Computed values

We ran PBEsol on Ti_4 cluster on bare TaN(100) with a distorted cubic structure of the substrate (remark: a soft, vacancy-free slab, unlike the real crystal; the same calculation in r2SCAN+rVV10 missed its lab check; reactions weren't searched for, so a lower one may exist) and found that its energy of a form that breaks surface bonds, relative to the lowest intact form is -1.49 eV.

We ran PBEsol on a 4-atom iridium cluster supported on the bare (10-10) surface of wurtzite ZnO (lowest-energy structure found, unreacted with the surface) (remark: the same calculation in r2SCAN+rVV10 missed its lab check; rests on an intact structure that is metastable against reacting with the surface; the flat form isn't level) and found that its binding energy per atom against isolated adatoms (positive if bound) is 2.39 eV, its energy per atom relative to the bulk metal is 2.92 eV, its binding energy per atom against free atoms (positive if bound) is 5.46 eV and its energy to split into adsorbed clusters of 2 and 2 atoms is 3.88 eV.

When the gas-phase dissociative electron attachment e⁻ + AlH2(iPr) → AlH2⁻ + iPr is calculated with ωB97M-V//ωB97X-D3(BJ) (remark: not checked against measurements), the thermochemical threshold energy at 0 K is 1.97 eV.

We ran optB88-vdW//rev-vdW-DF2 on CoCp adsorbed on Si-terminated CoSi2(111) precovered with 2.0 Co(Cp) per nm² (in-plane cell area 1.49 nm²) (remark: the same calculation in rev-vdW-DF2 missed its lab check on clean surfaces; the clean surface's cell may differ in width) and found that its change in adsorption energy from the clean surface (positive if weaker) is 0.39 eV.

When the reaction Ru(Me-amd)(CO)2* → Ru(CO)2* + Me-amd* on Ru(10-15) (Me-amd: N,N'-dimethylacetamidinate) is calculated with harmonic transition-state theory on optB88-vdW//rev-vdW-DF2 (remark: the same calculation in rev-vdW-DF2 missed its lab check on barriers), the log10 of the forward rate constant in s⁻¹ (200 °C) is 11.5, the log10 of the forward rate constant in s⁻¹ (300 °C) is 11.8, the log10 of the forward rate constant in s⁻¹ (400 °C) is 12.0 and the log10 of the backward rate constant in s⁻¹ (300 °C, per site at unit coverages) is 9.1.

We ran LAK + Landauer transport on the Σ5 (210) symmetric tilt grain boundary about the [001] axis in L12 Al3Sc, with S substituting for Al (solute coverage of 0.89 nm⁻²) (remark: the same calculation in r2SCAN missed its lab check on pure metals' clean boundaries; may not be converged) and found that its specific resistance added to the clean boundary's is 0.22 fΩ m², its specific resistance is 1.79 fΩ m², its mean electron reflection probability is 50.6 % and its Landauer conductance per area is 0.2836 ×10¹⁵ S/m².

We ran PBE0-D3(BJ)//ωB97X-D3(BJ) on the H⁻ + SiHClI⁺ ion-pair channel of gas-phase SiH2ClI under electron impact (remark: not checked against measurements) and found that its thermochemical threshold energy at 0 K is 10.64 eV.

When rutile TiO2 with 3 Ga substituting for Ti and 1 Ga interstitial per 12 formula units (lowest-energy configuration found, relaxed to zero stress, space group P1, ideal rutile axes with a ≤ b, single domain at 0 K and constant strain) is calculated with r2SCAN+rVV10 with PBEsol's Born charges and ε∞ (remark: this method missed its lab check; the rutile cell can't hold a distortion that may lower it; undoped rutile TiO2 comes out much too soft), the lowest principal static permittivity is 48.9, the middle principal static permittivity is 58.4 and the highest principal static permittivity is 86.4.

We ran ωB97M-V//ωB97X-D3(BJ) on gaseous Pt(O2CH)⁻ (rearranged, anion of: (formato)platinum) and found that its ground-state spin multiplicity is 1.

When the gas-phase reaction TeEt2 + H2O → TeEt(OH) + C2H6 is calculated with ωB97M(2)//PBE0-D3(BJ) (remark: not checked against measurements), the reaction enthalpy at 298 K is 21.5 kJ/mol.

We ran optB88-vdW//rev-vdW-DF2 on CH3Cl adsorbed on NiSi(111) exposing both Ni and Si atoms (remark: the same calculation in rev-vdW-DF2 missed its lab check) and found that its adsorption energy (negative if bound) is -0.42 eV and its formation energy (against CH4(g), HCl(g) and H2(g)) is 0.40 eV.

We ran RPBE on rescaled PBEsol geometries on a free-standing 0.8 nm thick (111) film of Co (space group Fm-3m) (4 atomic layers) (remark: not checked against measurements) and found that its excess energy over the bulk crystal (0 K) is 0.308 eV/atom and its excess energy per nominal surface area (0 K) is 1.81 J/m².

When an O atom (bonded to 2 In and 2 Zn; 3.57 Å from the defect) at an O vacancy holding one H (charge +1; as H on metal; the missing O was bonded to 3 In and 1 Zn; nearest metals Zn at 1.8 Å, In at 2.1 Å, In at 2.4 Å, In at 2.5 Å and Ga at 3.6 Å) in amorphous InGaZnO4 is calculated with r²SCAN (remark: not checked against measurements; a learned potential made the glass; without the cell's charged background, about 0.2 eV higher per unit of positive charge; with the core hole its sign may differ), the initial-state O 1s binding-energy shift (relative to its element's mean in the defect-free film) is 0.68 eV and the initial-state O 1s binding-energy shift (relative to the same atom without the defect) is 0.09 eV.

When TiO2 (structure type: anatase) (+0.5% biaxially strained (100) film, Imma structure) is calculated with DD-PBE0 on r2SCAN+rVV10 geometries (remark: not checked against measurements), the calculated band gap is 3.51 eV.

When PbTaSe2 (space group P-6m2) (r2SCAN structure) is calculated with r2SCAN + Boltzmann transport with a constant mean free path (remark: this method missed its lab check; the lattice has imaginary phonons at 295 K in one or more functionals; a component's sign depends on the scattering that is assumed; so anisotropic that a polycrystal's value can lie far from the mean), the ordinary weak-field Hall coefficient at 295 K (negative if electron-like) (field along a) is 5.11 ×10⁻¹⁰ m³/C, the ordinary weak-field Hall coefficient at 295 K (negative if electron-like) (field along c) is 3.56 ×10⁻¹⁰ m³/C and the ordinary weak-field Hall coefficient at 295 K (negative if electron-like) (averaged over directions) is 4.59 ×10⁻¹⁰ m³/C.

We ran rev-vdW-DF2 on the band of the umbrella of CH3 bonded to Si (3 modes per cell) at the reacting site after the step N-H* + SiMe3Cl → N-SiMe3* + HCl on β-Si3N4(0001) with 6.0 NH2 and 6.0 NH per nm² (1.5 nm² cell) (remark: not checked against measurements; the product may have lower forms) and found that its infrared intensity (per cell, field normal to the surface) is 21 km/mol.

We ran r2SCAN-D4//ωB97X-D3(BJ) on the gas-phase dissociation BMe2(OMe) → BMe2 + OCH3 (remark: not checked against measurements) and found that its bond dissociation energy at 0 K is 5.47 eV.

We ran PBEsol ΔSCF on r2SCAN+rVV10 geometries on a surface O atom (bonded to Si, and to Y of the adsorbate; level with the adsorbate-free surface's top heavy atom; one of 2 alike) beside the adsorbed product of the step Y-O-H* + HfCl4 → Y-O-HfCl3* + HCl (earlier: YCp3 binds at O-H and loses Cp as CpH, then H2O replaces the grafted group's Cp with OH, releasing CpH (twice)) on α-cristobalite SiO2(101) with 4.9 single silanols per nm² (coverage 0.61 per nm²) (remark: its lab check passed, but had no case like this; one OH had gained or lost an atom beforehand, which the equation doesn't show; the product may have lower forms) and found that its core-level O 1s binding energy (from the vacuum level of the adsorbate-free surface, calibrated to one measured line) is 536.17 eV and its core-level O 1s binding-energy shift (relative to the substrate's own line) is -1.77 eV.

We ran r2SCAN + T-matrix and Boltzmann transport on Cu_i in zinc-blende InP (space group #216) (N_defect = 1e20 cm^-3, charge state +1, free-carrier scattering omitted) (remark: this method missed its lab check on dopants that give free carriers; the defect's scattering is probably a little low; rough, as an atom is too loosely held to be harmonic) and found that its lattice thermal conductivity at 300 K (with only the defect's force-constant change, as if it had no mass) is 34.2 W/(m K).

When an O atom (bonded to 1 Si at 1.62 Å and 1 Zr at 2.06 Å with an angle of 120°; 2.5 Å from the defect's centre; 0.5 Å into the amorphous SiO2 from the interface) at an O vacancy (charge 0; 1.8 Å into the orthorhombic Hf0.5Zr0.5O2 from the interface) in a stack of orthorhombic Hf0.5Zr0.5O2(100) slab supported on non-crystalline SiO2 is calculated with r2SCAN ΔSCF on HSE06 geometries (remark: atoms' shifts narrowly missed their lab check; one small model of the interface; the alloy is an ordered stand-in; includes this model's interface dipole), the core-level O 1s binding-energy shift (relative to the mean line inside the orthorhombic Hf0.5Zr0.5O2 without the defect) is -0.49 eV.

When the ligand transfer F* + HCl → Cl* + HF, which hands Cl to a top Al atom (originally bonded to 5 F) on a-AlF3 (surface area of 1.39 nm² per cell) is calculated with transition-state theory on rev-vdW-DF2//r2SCAN+rVV10 (remark: r2SCAN+rVV10 missed its lab check on barriers; a higher saddle may lie on the way; one site of one small amorphous model; the barrier may be largely the molecule's release from another site; the products lie above the transition state), the log10 of the rate of crossing the barrier in s⁻¹ (from the gas at 1 Torr, per free site, 150 °C) is 0.3, the log10 of the rate of crossing the barrier in s⁻¹ (from the gas at 1 Torr, per free site, 250 °C) is 0.7, the log10 of the rate of crossing the barrier in s⁻¹ (from the gas at 1 Torr, per free site, 350 °C) is 1.0, the log10 of the rate constant of crossing the barrier in s⁻¹ (from the adsorbed state, 150 °C) is 2.9, the log10 of the rate constant of crossing the barrier in s⁻¹ (from the adsorbed state, 250 °C) is 4.8 and the log10 of the rate constant of crossing the barrier in s⁻¹ (from the adsorbed state, 350 °C) is 6.1.

When the gas-phase dissociative electron attachment e⁻ + SeCl(NHMe) → SeCl⁻ + NHMe is calculated with ωB97M-V//ωB97X-D3(BJ) (remark: not checked against measurements), the thermochemical threshold energy at 0 K is 0.06 eV.

We ran CCSD(T)//ωB97X-D3(BJ) on the splitting of PH(g) into atomic phosphorus and atomic hydrogen (remark: not checked against measurements) and found that its bond dissociation energy at 0 K is 2.99 eV.

When the (11-23) twin boundary in corundum Al2O3 is calculated with r²SCAN (remark: not checked against measurements), the grain boundary energy is 1.555 J/m² and the excess volume per area is 0.17 Å.

When w-Al0.67Sc0.33N:(Zn,O) with Zn substituting 4.17% of cations and O substituting 4.17% of anions (fully relaxed Al30Sc16Zn2N46O2 supercell, one special quasi-random structure) is calculated with PBEsol, the longitudinal sound speed along c at open circuit is 8.22 km/s.

When p-toluidine adsorbed on bare W(110) (1.13 nm² cell) is calculated with optB88-vdW//r2SCAN+rVV10 (remark: not checked against measurements), the molecular adsorption energy (negative if bound) is -3.00 eV.

We ran RPBE//r2SCAN+rVV10 on the removal of one surface atom as Mo(g) on S-adsorbed Mo(110) (θ = 7.2 S/nm², initially adsorbate-free surface) (surface area of 0.84 nm² per cell) (remark: not checked against measurements; an upper bound) and found that its removal energy (at the easiest site found, with any ligands taken from the surface) is 6.45 eV.

We ran HSE06+D3(BJ)//r2SCAN+rVV10 on a 4-atom Mo cluster on bare Si0.5Ge0.5(100), with buckled dimers (p(2×2)) (lowest-energy structure found, unreacted with the surface) (remark: the same calculation in r2SCAN+rVV10 missed its lab check; may include a change of the surface itself; an atom lies within the surface; a much lower form may have been missed; rests on an intact structure that is metastable against reacting with the surface; the program warned about an electronic state; the flat form isn't level) and found that its binding energy per atom against isolated adatoms (positive if bound) is 0.79 eV, its binding energy per atom against free atoms (positive if bound) is 4.38 eV and its energy to split into adsorbed clusters of 2 and 2 atoms is 0.68 eV.

When a single Al adatom on monolayer MoS2 under 1.5% of biaxial tension is calculated with rev-vdW-DF2 (remark: the same calculation in r2SCAN+rVV10 missed its lab check on metal adatoms), the adsorption energy from the free atom (negative if bound) is -1.686 eV.

When MgO in the B1 (NaCl) phase (coherently strained (001) film, biaxial ε∥ = +2%, I4/mmm symmetry) is calculated with LDA (remark: not checked against measurements), the strain energy relative to the stress-free cell is 15.5 meV per formula unit and the mean in-plane stress (positive if tensile) is 6.6 GPa.

We ran PBE0-D3(BJ)//ωB97X-D3(BJ) on gaseous TaHCl⁻ (triplet, anion of: chlorohydridotantalum) (remark: a ground state's spin is unsure) and found that its electronic energy of the quintet relative to the triplet is -0.04 eV.

When the reaction Mo(CO)5* + H2 → Mo(CO)4(H2)* + CO on Cu2O(100) with 5.6 bridging OH per nm² (a model of copper's native oxide), carrying the product of Mo(CO)6 → Mo(CO)5* + CO (A = 1.43 nm² per cell) is calculated with optB88-vdW//r2SCAN+rVV10 (remark: not checked against measurements; a lower path may exist; the ligand could probably leave far faster unaided), the activation barrier (from the adsorbed state) is 1.23 eV and the transition-state energy (relative to the separated reactants) is 1.13 eV.